DFT results

Experimentally, GaN (P63mc) has a density of 6.095 g/cm³. At the PBE+D3(BJ) level, B1 GaN shows a mass density of 7.301 g/cc, an average distance from each atom to its closest neighbor of 2.120 Å, a cell length a of 4.239 Å and a shortest interatomic distance involving Ga of 2.120 Å.
At the PBE level, IrCo2Ni (space group No. 25) shows a mass density of 12.76 g/cc, an average distance from each atom to its closest neighbor of 2.535 Å, a cell length a of 2.609 Å, a b lattice parameter of 4.157 Å, a length of lattice vector c of 4.427 Å and an Ir-site bond length averaged over the 12 nearest neighbours of 2.576 Å.
At the PBE level, TaTi3O8 (space group No. 65) shows a mass density of 5.650 g/cc, an average distance from each atom to its closest neighbor of 1.986 Å, a cell length a of 6.622 Å, a b lattice parameter of 6.682 Å, a length of lattice vector c of 6.012 Å and a Ti-site bond length averaged over the 6 nearest neighbours of 2.000 Å.
As measured, PbTiO3 (P4mm) has a density of 7.97 g/cm³ (tetragonal perovskite) and a = 3.904, c = 4.151 Å (tetragonal). At the PBEsol level, macedonite (PbTiO3) shows a mass density of 7.954 g/cc, an average distance from each atom to its closest neighbor of 1.992 Å, a cell length a of 3.864 Å, a length of lattice vector c of 4.237 Å and a Pb-site bond length averaged over the 8 nearest neighbours of 2.639 Å.
Measurements on Se (P3121) find a density of 4.82 g/cm³ (hexagonal-rhombohedral (grey, metallic)) and a = 4.364, c = 4.959 Å (grey, hexagonal (A8), 293 K). At the PBE level, t-Se shows a mass density of 4.442 g/cc, an average distance from each atom to its closest neighbor of 2.403 Å, a length of lattice vector c of 5.046 Å and a Se-site bond length averaged over the 2 nearest neighbours of 2.403 Å.
At the PBEsol level, Cd2SSe (space group No. 166) shows a mass density of 6.679 g/cc, an average distance from each atom to its closest neighbor of 2.736 Å, a cell length a of 3.891 Å and a Cd-site bond length averaged over the 6 nearest neighbours of 2.754 Å.
As measured, unstrained RbCdF3 (perovskite (cubic), Pm-3m) has a density of 4.971 g/cm³ (298 K, X-ray). At the PBE level, RbCdF3 (space group No. 221) (under biaxial strain of -2.25% in the (110) plane) shows a mass density of 4.747 g/cc, an average distance from each atom to its closest neighbor of 2.403 Å, a shortest Cd–neighbor distance in the first coordination shell of 2.201 Å, a maximum first-shell bond length around cadmium of 2.252 Å and a (110) out-of-plane strain of 2.223 %.
According to PBEsol, TaCr4C5 (space group No. 166) has a mass density of 8.522 g/cc, an average distance from each atom to its closest neighbor of 2.035 Å, a cell length a of 2.941 Å, a length of lattice vector c of 35.05 Å and a Ta-site bond length averaged over the 6 nearest neighbours of 2.168 Å.
At the PBE+D3(BJ) level, Ti2SeTe3 (space group No. 164) shows a mass density of 6.222 g/cc, an average distance from each atom to its closest neighbor of 2.697 Å, a cell length a of 3.634 Å, a length of lattice vector c of 26.02 Å and a Ti-site bond length averaged over the 6 nearest neighbours of 2.719 Å.
According to PBEsol, Mg2CoZnO4 (space group No. 99) (remark: not the ground state) has a mass density of 5.239 g/cc, an average distance from each atom to its closest neighbor of 2.093 Å, a cell length a of 2.960 Å, a length of lattice vector c of 8.570 Å and a Co-site bond length averaged over the 6 nearest neighbours of 2.115 Å.
At the PBE level, Pb2NbSnO6 (space group No. 123) shows a mass density of 8.486 g/cc, an average distance from each atom to its closest neighbor of 2.206 Å, a cell length a of 4.131 Å, a length of lattice vector c of 8.279 Å and a Nb-site bond length averaged over the 6 nearest neighbours of 2.037 Å.
Experimentally, LaC2 (I4/mmm) has a density of 5.35 g/cm³ (α, tetragonal, X-ray) and a = 3.94, c = 6.572 Å (body-centred tetragonal). At the PBEsol level, CaC2-type LaC2 shows a mass density of 5.471 g/cc, an average distance from each atom to its closest neighbor of 1.735 Å, a cell length a of 3.892 Å, a length of lattice vector c of 6.528 Å and a La-site bond length averaged over the 10 nearest neighbours of 2.785 Å.
According to PBE+D3(BJ), AuAlH4 (space group Cmmm) has a mass density of 6.201 g/cc, an average distance from each atom to its closest neighbor of 1.639 Å, a cell length a of 5.321 Å, a b lattice parameter of 6.901 Å, a length of lattice vector c of 3.325 Å and an Al-site bond length averaged over the 2 nearest neighbours of 1.614 Å.
At the PBEsol level, BeSiCO (space group No. 38) shows a mass density of 2.952 g/cc, an average distance from each atom to its closest neighbor of 1.744 Å, a cell length a of 6.100 Å, a b lattice parameter of 6.025 Å and a length of lattice vector c of 7.972 Å.
At the rev-vdW-DF2 level, BiGe2InTe5 (space group No. 156) shows a mass density of 6.775 g/cc, an average distance from each atom to its closest neighbor of 2.983 Å, a cell length a of 4.296 Å, a length of lattice vector c of 16.98 Å and a Bi-site bond length averaged over the 6 nearest neighbours of 3.177 Å.
According to PBEsol, BaCaPd2Si2 (space group Pmm2) has a mass density of 5.342 g/cc, an average distance from each atom to its closest neighbor of 2.680 Å, a cell length a of 4.092 Å, a b lattice parameter of 4.633 Å, a length of lattice vector c of 7.319 Å and a Pd-site bond length averaged over the 3 nearest neighbours of 2.402 Å.